DFT results

aluminum arsenate (I4_1md) by r²SCAN+D3(BJ) (remark: doubtful: it includes the strain energy of another functional's geometry) → relative energy E_rel (reference: I-4 structure) -55.81 meV per atom
AlPS4 (I222) by MS-PBEl (remark: doubtful: it includes the strain energy of another functional's geometry) → relative energy E_rel (reference: I-4 structure) -34.55 meV per atom
CZTS (P-42c) by DFT-PBEsol → relative energy E_rel (reference: I-4 structure) 1.32 meV per atom